Calculated properties

the reaction HCOOH* → COOH* + H* on Mo(110) precovered with 2.7 N(CH3)2 per nm², 1.12 nm² cell by harmonic transition-state theory on r2SCAN+rVV10//rev-vdW-DF2 (remark: the same calculation in rev-vdW-DF2 missed its lab check on clean surfaces' barriers; any barrier to entering the layer is left out) → log10 of the reaction probability per collision from the gas (300 °C, if the layer doesn't block it) 0.0
galena (PbS) (Fm-3m), K on Pb's site by DD-RSH-CAM → distance from the K atom to its nearest neighbour, S (charge -1) 3.07 Å, displacement of the K atom from the lattice site (charge -1) 0.00 Å
hydroxylated α-cristobalite SiO2(101) with 4.9 single silanols per nm², reaction O-H* + Cr(acac)3 → O-Cr(acac)2* + Hacac (first ligand exchange), 1.63 nm² surface cell by HSE06-D3(BJ)//r2SCAN+rVV10 (remark: not checked against measurements) → desorption energy of the gaseous product 1.31 eV
amorphous Ga-Zn oxide (Ga:Zn = 5:1), O atom (bonded to 3 Ga; 2.75 Å from the defect) at an O vacancy holding two H (charge +2; as one H on metal and a hydroxyl; the missing O was bonded to 3 Ga; nearest metals Ga at 1.6 Å, Ga at 2.6 Å, Ga at 3.0 Å, Ga at 3.3 Å and Ga at 3.3 Å) by HSE06 on r2SCAN geometries (remark: such values missed their lab check; a learned potential made the glass) → quadrupole coupling C_Q of ¹⁷O 6.38 MHz
Ge-Ge bond cleavage in Ge(OH)F2-GeH3 (a cluster model of germanium) by OH⁻ in aqueous solution, 1 M etchant, 3 more waters treated explicitly, associative channel by r2SCAN-D4/SMD//B3LYP-D4 (remark: this method missed its lab check) → Gibbs energy of the reactant complex relative to the separated reactants (25 °C) -10.5 kJ/mol, Gibbs energy of the first transition state relative to the separated reactants (Ge-O forms and 2 H transfers, 25 °C) 11.2 kJ/mol, Gibbs energy of the first intermediate relative to the separated reactants (adduct, 25 °C) -48.9 kJ/mol, Gibbs energy of the second transition state relative to the separated reactants (Ge-Ge breaks, 25 °C) 73.0 kJ/mol, Gibbs energy of the second intermediate relative to the separated reactants (with the bond broken and a new group on the center, 25 °C) 63.6 kJ/mol, Gibbs energy of the third transition state relative to the separated reactants (H transfer, 25 °C) 61.4 kJ/mol
Hf2Si2O5N2 with an amorphous structure, reaction Si-N + HCl → Si-Cl + H-N of one molecule with one Si-N bond, cleavage of one typical 1.7 Å bond between the attacked Si (bonded to 2 O, 2 N) and N (bonded to 3 Si, at 122° and 123° to the cleaved bond) by PBE0-D3(BJ) on r2SCAN+rVV10 geometries (remark: a learned potential made the glass) → calculated gap of the cell at Γ (before the molecule comes) 4.85 eV
CCHNH2 adsorbed on Co/Si-terminated CoSi2(110) by rev-vdW-DF2 (remark: this method missed its lab check) → formation energy (against CH4(g), NH3(g) and H2(g)) 2.47 eV
the product complex of the gas-phase ligand exchange Rh(hfac)(CO)2 + SiH2Cl2 → RhCl(CO)2 + SiH2ClOC(CF3)(CHC(CF3)(O)), singlet; hfac: hexafluoroacetylacetonate by ωB97M-V//ωB97X-D3(BJ) (remark: not checked against measurements) → enthalpy at 298 K relative to the separated reactants 3.2 kJ/mol